| Formula | System | Functional | Remark | Result |
|---|---|---|---|---|
| H-terminated Ge(100)-(2×1) (one H per dimer atom) | etch step (*Ge)GeF3 + HF(g) + NH3(g) → *GeH + GeF4(g) + NH3(g) (HF breaking the last Ge-Ge back bond, with NH3 as the proton's relay; once the site has reacted with 2 HF), in-plane cell area of 1.28 nm² | r2SCAN+rVV10 | the saddle covers only part of the step | zero-point vibrational energy (ZPVE) correction to the barrier height from the adsorbed state -0.11 eV; zero-point vibrational energy (ZPVE) contribution to the transition state energy relative to isolated reactants 0.03 eV |
| slab of Si(110) whose top-layer atoms are each capped with one H | etch step (*Si)(*SiH)2Si(CH3) + HCl(g) → (*Si)(*SiH)SiCl(CH3) + *SiH2 (HCl breaking the Si-Si chain bond), in-plane cell area of 1.25 nm² | r2SCAN+rVV10 | - | zero-point vibrational energy (ZPVE) correction to the barrier height from the adsorbed state 0.00 eV; zero-point vibrational energy (ZPVE) contribution to the transition state energy relative to isolated reactants 0.02 eV; ΔZPE_ads (before reaction) 0.02 eV; ZPE correction to ΔE_rxn (product relative to separated reactants) 0.06 eV |
| hydroxylated monoclinic HfO2(001), with 7.6 bridging OH per nm² | reaction O-H* + O-Ti(OiPr)3* → (O)2Ti(OiPr)2* + iPrOH (later ligand exchange; following O-H* + Ti(OiPr)4 → O-Ti(OiPr)3* + iPrOH; the grafted Ti is bonded to two O and one OH of the surface), 1.06 nm² cell | r2SCAN+rVV10 | - | zero-point correction to the activation barrier -0.09 eV; ΔZPE of the reaction to the separated products 0.00 eV |
| adsorbate-free 4H-SiC(11-20) | etch step CCl4(g) → CCl3 (on 1 Si) + Cl (on 1 Si), where the CCl3 is held only through its Cl, with no bond from its C to the surface (CCl4 breaking its C-Cl bond), cell area 1.07 nm² | r2SCAN+rVV10 | - | ΔE_ZPE for the barrier measured from the adsorbed state -0.02 eV; ZPE correction to E_TS (referenced to separated reactants) -0.01 eV; zero-point vibrational energy correction to the adsorption energy before reaction 0.01 eV |
| amorphous SiO2 with 4.1 OH per nm² | etch step (*O)2SiF2 + SF4(g) → (*O)SiF3 + *OSF3 (SF4 breaking the Si-O back bond; once the site has reacted with 1 HF), at the Si that starts bonded to F at 1.57, F at 1.58, O at 1.59 and O at 1.61 Å, whose 1.61 Å bond breaks, 1.45 nm² cell | r2SCAN+rVV10 | one patch of a glass that a learned potential made; one site of one small amorphous model; the surface is metastable, as it has a lower form | zero-point vibrational energy (ZPVE) correction to the barrier height from the adsorbed state 0.01 eV; zero-point vibrational energy (ZPVE) contribution to the transition state energy relative to isolated reactants 0.02 eV; ΔZPE_ads (before reaction) 0.01 eV; ZPE correction to ΔE_rxn (product relative to separated reactants) 0.01 eV |
| Si0.5Ge0.5(100)-(2×1), with one Cl on each dimer atom | etch step Cl2(g) → 2 Cl (together on the site's own Si), with the surface's Ge-Si (the named bond) and Si-Cl parted, and Ge-Cl formed (the first reaction of Cl2 near the Si-Ge back bond of (*Ge)(*Si)SiCl2; once the site has reacted with 1 Cl2), 1.22 nm² cell | r2SCAN+rVV10 | includes the strain of a crowded layer; one random arrangement of the alloy | ΔE_ZPE for the barrier measured from the adsorbed state -0.01 eV; ZPE correction to E_TS (referenced to separated reactants) 0.00 eV; zero-point vibrational energy correction to the adsorption energy before reaction 0.01 eV; ZPVE correction to ΔE_rxn (product relative to separated reactants) 0.04 eV |